[r²SCAN] glassy Si₁₈.₁Al₈.₇Zr₈O₆₅.₂ (remark: a learned potential made the glass): static dielectric constant ε_0 = 7.17
[r²SCAN+rVV10] glassy Al₂₁.₂Y₁₈.₈O₆₀ (remark: a learned potential made the glass): ρ = 4.204 g/cm³, E = 126 GPa, mean number of nearest neighbours around a cation = 5.35, average bond length = 2.086 Å, energy of formation = -3.53 eV/atom
[r²SCAN] glassy GaGeS (atomic ratio Ga:Ge:S = 19:27:54) (remark: a learned potential made the glass): static dielectric constant ε_0 = 15.5
[r²SCAN] glassy Ti₂₂.₃Ba₆.₈Si₄.₃Bi₂.₅O₆₄ (remark: a learned potential made the glass): static dielectric constant ε_0 = 19.9
[r²SCAN with HSE06's shift] glassy Al₃₄.₈Zr₄.₃O₆₀.₉ (remark: a learned potential made the glass): calculated Tauc optical gap = 5.75 eV, n at 633 nm = 1.749
[r²SCAN with HSE06's shift] glassy Hf–Y–Al–O–N (23.5 at.% Hf, 12.1 at.% Y, 4.9 at.% Al, 34 at.% O and 25.6 at.% N) (remark: a learned potential made the glass): calculated Tauc optical gap = 3.52 eV, n at 633 nm = 2.304
[r²SCAN+rVV10] amorphous In51Zn29Al20 oxide (remark: a learned potential made the glass): ρ = 5.944 g/cm³, E = 111 GPa, mean number of nearest neighbours around a cation = 5.03, average bond length = 2.054 Å, energy of formation = -2.03 eV/atom
[r²SCAN] amorphous Hf80Ta15La5 oxide (remark: a learned potential made the glass): static dielectric constant ε_0 = 18.6
[r²SCAN+rVV10] glassy Al₂₈.₆Si₉.₅O₆₁.₉ (remark: a learned potential made the glass): ρ = 3.009 g/cm³, E = 141 GPa, mean number of nearest neighbours around a cation = 4.47, average bond length = 1.774 Å, energy of formation = -3.13 eV/atom
[r²SCAN] amorphous Si64Al31B5 oxynitride with 58% N (remark: a learned potential made the glass): static dielectric constant ε_0 = 7.60
[r²SCAN with HSE06's shift] amorphous Hf50Si50 oxide (remark: a learned potential made the glass): calculated Tauc optical gap = 5.90 eV, n at 633 nm = 1.788
[r²SCAN] glassy Hf₂₅.₈Ti₅.₅Sr₃.₁O₆₅.₆ (remark: a learned potential made the glass): static dielectric constant ε_0 = 18.6